amorphous HfO2 with 6.7 OH per 100 Å² of surface, reaction [I]* + HfCp(NMe2)3 → NMe2* + [I]Hf(C5H5)(NMe2)2 (HfCp(NMe2)3 = (cyclopentadienyl)tris(dimethylamido)hafnium) at a full inhibitor layer of iodoethane (bound by EtI → C2H5* + I*; 1.7 per nm²), less one molecule per cell,, 1.19 nm² cell, gas at 10 Pa / transition-state theory on optB88-vdW//r2SCAN+rVV10 (remark: not checked against measurements; one patch of a glass that a learned potential made; with estimated vibrations) / base-10 logarithm of the unimolecular rate constant from the adsorbed state in s⁻¹ at 250 °C -4.5
amorphous InGaZnO4, O atom (bonded to 1 In, 1 Ga and 2 Zn; 3.04 Å from the defect) at an O vacancy holding one H (charge +1; as H on metal; the missing O was bonded to 2 Ga and 1 Zn; nearest metals Ga at 1.9 Å, Zn at 2.4 Å, Ga at 2.9 Å, Ga at 3.0 Å and In at 3.5 Å) / r2SCAN (remark: not checked against measurements; a learned potential made the glass; without the cell's charged background, about 0.2 eV higher per unit of positive charge; with the core hole its sign may differ) / O 1s XPS binding energy shift (initial-state approximation) referenced to the mean of all O sites in the defect-free film -0.26 eV / change in the atom's initial-state O 1s binding energy on introducing the defect -0.07 eV
TiN (Fm-3m), F trapped at a vacancy of Ti, F next to 3 Ti and 4 N, including the vacancy's formation, F taken from F2 gas, removed Ti referred to the pure element / r2SCAN+rVV10 on rescaled r2SCAN geometries (remark: not checked against measurements) / energy of solution ΔE_sol (ZPE not included) 3.53 eV / impurity solution energy after r2SCAN zero-point correction 3.57 eV
gaseous InBr2(PMe3), name: dibromo(trimethylphosphine)indium / ωB97M-V//ωB97X-D3(BJ) (remark: not checked against measurements) / adiabatic electron affinity EA_ad 2.63 eV
gas-phase dissociative ionization e⁻ + Ru(dmae) → Ru⁺ + dmae + 2 e⁻, dmae: 2-dimethylaminoethoxo / B2GP-PLYP-D3(BJ)//ωB97X-D3(BJ) (remark: not checked against measurements; a ground state's spin is unsure; spin-contaminated; an atom's spin-orbit lowering may be too small) / thermochemical threshold at 0 K 10.50 eV
Si2H6 on am-SiO2 with a surface Si-CH3 concentration of 4.1×10¹⁴ cm⁻², coverage 0.69 per nm², intact / r2SCAN+rVV10 (remark: one small patch, and a learned potential made the glass) / adsorbate-induced shift of the vacuum level 0.10 eV
Cl at the Mo(110)/TiN(111) coincidence interface with Ti-terminated TiN, one solute atom per 0.98 nm², matched at 14:13 surface cells, rotated by 0.8°, TiN strained by 0.2% and -2.7% / r2SCAN (remark: not checked against measurements; an idealized interface, with no sites tried inside the TiN) / free-surface segregation energy of a solute from a substitutional site in bulk Mo to the Mo fracture surface (negative if bound) -6.30 eV
reaction Ru(acac)(CO)* → Ru(acac)* + CO* on Ru(10-11), acac: acetylacetonate / RPBE//rev-vdW-DF2 (remark: this method puts whole depositions too far uphill; close to its periodic image, so may depend on the cell's size) / reaction energy for separately adsorbed reactants and products -0.01 eV